Compound	System	Method	Remark	Result
Si(111) fully capped with H on top Si sites, 7.8 nm⁻² of which have been exchanged for Cl	one impact of a neutral 50 eV Ar atom, perpendicular incidence, path 1.72 Å from Cl lying 2.1 Å above the top and 1.72 Å from Si lying at the top itself, slab temperature 0 K	r2SCAN molecular dynamics	the slab is thin for this impact; one trajectory, not a mean	kinetic energy of all atoms neither sputtered nor reflected at the end of the run (633 fs) 8.11 eV; ΔE$_{pot}$(t$_{end}$ = 633 fs) 17.96 eV; heat carried away to the surrounding material via damping during the entire 633 fs simulation 23.45 eV
pristine TiN(100)	one impact of a neutral 25 eV Cl atom, 0 K slab, normal-incidence trajectory whose line lies 1.08 Å from N at the top and 1.12 Å from Ti 0.2 Å under the top	r2SCAN molecular dynamics	the total energy wasn't well conserved; an atom too slow to escape was removed all the same; one trajectory, not a mean	kinetic energy of all atoms neither sputtered nor reflected at the end of the run (356 fs) 7.12 eV; ΔE$_{pot}$(t$_{end}$ = 356 fs) 6.61 eV; heat carried away to the surrounding material via damping during the entire 356 fs simulation 10.87 eV
α-quartz SiO$_2$(0001) with 9.7 geminal silanols per nm² after 6.3 OH per nm² were exchanged for Cl	one impact of a neutral 50 eV Ar atom, incident along the surface normal, on a trajectory passing 1.52 Å from the Cl atom 0.7 Å above the top and 1.33 Å from the O atom 2.2 Å below the top, substrate at 0 K	r2SCAN molecular dynamics	the total energy wasn't well conserved; one trajectory, not a mean	kinetic energy of all atoms neither sputtered nor reflected at the end of the run (447 fs) 9.77 eV; ΔE$_{pot}$(t$_{end}$ = 447 fs) 12.19 eV; heat carried away to the surrounding material via damping during the entire 447 fs simulation 29.09 eV
clean monoclinic HfO$_2$($\bar{1}$11) surface	one impact of a neutral 25 eV N atom, at normal incidence, lateral offsets 0.80 Å from O (1.2 Å down from the top) and 1.59 Å from Hf (1.2 Å down from the top), surface at 0 K	r2SCAN molecular dynamics	the total energy wasn't well conserved; one trajectory, not a mean	kinetic energy of all atoms neither sputtered nor reflected at the end of the run (376 fs) 9.22 eV; ΔE$_{pot}$(t$_{end}$ = 376 fs) 7.35 eV; heat carried away to the surrounding material via damping during the entire 376 fs simulation 9.01 eV
rearranged form of amorphous Si3N4 with NH2 and NH	one impact of a neutral 25 eV H atom, incident along the normal, aimed at a point 0.1 Å from the highest Si atom, on a line that passes 0.60 Å from H 0.7 Å above the top and 0.66 Å from N at the top, slab at 0 K	r2SCAN molecular dynamics	one trajectory, not a mean; a learned potential made the glass	kinetic energy of all atoms neither sputtered nor reflected at the end of the run (114 fs) 2.50 eV; ΔE$_{pot}$(t$_{end}$ = 114 fs) 2.27 eV; heat carried away to the surrounding material via damping during the entire 114 fs simulation 0.47 eV
bare Cu(111) surface	one impact of a neutral 50 eV Ar atom, angle to normal: 55°, impact parameters: 1.26 Å and 0.38 Å (two top-layer Cu atoms), slab temperature: 0 K	r2SCAN molecular dynamics	one trajectory, not a mean	kinetic energy of all atoms neither sputtered nor reflected at the end of the run (196 fs) 5.10 eV; ΔE$_{pot}$(t$_{end}$ = 196 fs) 3.50 eV; heat carried away to the surrounding material via damping during the entire 196 fs simulation 7.40 eV
free monolayer of h-BN	one impact of a neutral 50 eV Ar atom, incident at 75° from the normal, on a line that passes 1.94 Å from N at the top and 1.56 Å from B at the top, slab at 0 K	r2SCAN molecular dynamics	one trajectory, not a mean	kinetic energy of all atoms neither sputtered nor reflected at the end of the run (181 fs) 2.11 eV; ΔE$_{pot}$(t$_{end}$ = 181 fs) 1.94 eV; heat carried away to the surrounding material via damping during the entire 181 fs simulation 0.22 eV